{"formula": "InGaAsSb", "sg": "P3m1", "case": "Pb substituting for In, 1 in 9", "xc": "GGA-PBEsol", "remark": "doubtful", "substitution energy [eV]": 0.99}
{"formula": "ZrTiPt2Si2", "sg": "Pmc21", "case": "Zn substituting for Pt (next to 2 Pt, 4 Si, 4 Ti and 2 Zr), 1 in 8", "xc": "HSE", "substitution energy [eV]": 2.51}
{"formula": "orthorhombic K₂ZnGe₂O₆", "sg": "C222₁, orthorhombic", "case": "Zn-site In, site fraction 1/4", "xc": "PBEsol+D3", "remark": "doubtful: it includes the strain energy of another functional's geometry", "substitution energy [eV]": 1.47}
{"formula": "trigonal Sn₄S₆SeTe", "sg": "P3m1, trigonal", "case": "Sn-site Ta (site 4 of 4), site fraction 1/16", "xc": "r2SCAN+D3(BJ)", "substitution energy [eV]": -1.45}
{"formula": "cubic ordered Mg₀.₇₅Hg₀.₂₅Te", "sg": "P4̄3m, cubic", "case": "Te-site Br, site fraction 1/16", "xc": "SevenNet-l3i5+D3(BJ) (machine-learned potential)", "substitution energy [eV]": -0.80}
{"formula": "fergusonite LaNbO4", "sg": "C2/c", "case": "Ba substituting for La, 1 in 4", "xc": "GGA-PBEsol", "substitution energy [eV]": 4.49}
{"formula": "tetragonal Cu₂PS₄", "sg": "I4̄2m, tetragonal", "case": "P-site Se, site fraction 1/8", "xc": "r2SCAN+D3(BJ)+SOC", "remark": "doubtful: it includes the strain energy of another functional's geometry", "substitution energy [eV]": 2.62}
{"formula": "tetragonal ScZrTi₂P₂", "sg": "I4mm, tetragonal", "case": "P-site B (next to 4 Sc, 4 Ti and 1 Zr), site fraction 1/10", "xc": "HSE", "substitution energy [eV]": 3.25}
{"formula": "chalcopyrite zinc tin nitride", "case": "N-site P, site fraction 1/16", "xc": "SevenNet-l3i5 (machine-learned potential)", "substitution energy [eV]": 0.80}
{"formula": "Ni7Sn", "sg": "P-6m2", "case": "Pt substituting for Ni (site 1 of 3), 1 in 21", "xc": "PET-OMat-S (machine-learned potential)", "substitution energy [eV]": -0.56}
{"formula": "orthorhombic Sr₂IrPt₃Al₄", "sg": "C222, orthorhombic", "case": "Pt-site Zn (4-fold site), site fraction 1/9", "xc": "MACE-MPA-0 (machine-learned potential)", "substitution energy [eV]": 1.86}
{"formula": "monoclinic Cu₂Al₂S₃Te", "sg": "C2, monoclinic", "case": "Te-site As, site fraction 1/4", "xc": "HSE", "remark": "doubtful: it includes the strain energy of another functional's geometry", "substitution energy [eV]": 1.11}
{"formula": "Ni4Al", "sg": "C2/m", "case": "Si substituting for Al, 1 in 6", "xc": "HSE", "substitution energy [eV]": -0.08}
{"formula": "BaPd3Ge", "sg": "Imma", "case": "Si substituting for Ge, 1 in 6", "xc": "GGA-PBEsol", "substitution energy [eV]": -0.34}
{"formula": "orthorhombic La₄AlSn₃", "sg": "Pmm2, orthorhombic", "case": "Al-site Cd, site fraction 1/4", "xc": "LDA", "remark": "doubtful: it includes the strain energy of another functional's geometry", "substitution energy [eV]": 0.33}
{"formula": "Mo₂SSe₂Te", "case": "Se-site Sb (site 2 of 2) in a sheet, site fraction 1/12", "xc": "PET-OMat-S (machine-learned potential)", "substitution energy [eV]": 1.36}
{"formula": "antiperovskite Ba3SnO", "sg": "Pm-3m", "case": "Ge substituting for Sn, 1 in 7", "xc": "PET-MAD-S 1.6 (machine-learned potential)", "substitution energy [eV]": 0.80}
{"formula": "La4Ti3O12", "sg": "R-3", "case": "Au substituting for Ti (site 1 of 2), 1 in 6", "xc": "r2SCAN+D3(BJ)-ATM", "substitution energy [eV]": 11.34}
{"formula": "monoclinic Cd₃HgZn₂Te₆", "sg": "Pm, monoclinic", "case": "Te-site P (next to 1 Cd and 3 Zn), site fraction 1/12", "xc": "LDA", "remark": "doubtful: it includes the strain energy of another functional's geometry", "substitution energy [eV]": 1.13}
{"formula": "trigonal Cd₄Zn₄Se₇Te", "sg": "P3m1, trigonal", "case": "Cd-site Ag (site 3 of 4), site fraction 1/12", "xc": "vdW-DF2", "remark": "doubtful: it includes the strain energy of another functional's geometry", "substitution energy [eV]": 0.81}
{"formula": "tetragonal cadmium diarsenide", "sg": "I4₁22, tetragonal", "case": "Cd-site W, site fraction 1/8", "xc": "AM05", "remark": "doubtful: it includes the strain energy of another functional's geometry", "substitution energy [eV]": 3.85}
{"formula": "trigonal Zr₂In₉", "sg": "P3̄m1, trigonal", "case": "Zr-site Nb, site fraction 1/6", "xc": "GGA-PBEsol", "substitution energy [eV]": 1.45}
{"formula": "orthorhombic ordered Sn₀.₃₇₅Ge₀.₃₇₅Si₀.₂₅", "sg": "Pmm2, orthorhombic", "case": "Si-site As (next to 2 Ge and 2 Sn), site fraction 1/8", "xc": "LDA", "remark": "doubtful: it includes the strain energy of another functional's geometry", "substitution energy [eV]": 0.09}
{"formula": "tetragonal Y₂IrPd₃Ga₄", "sg": "P4̄m2, tetragonal", "case": "Ga-site Si (site 2 of 3), site fraction 1/12", "xc": "r2SCAN+SOC", "remark": "doubtful: it includes the strain energy of another functional's geometry", "substitution energy [eV]": -0.05}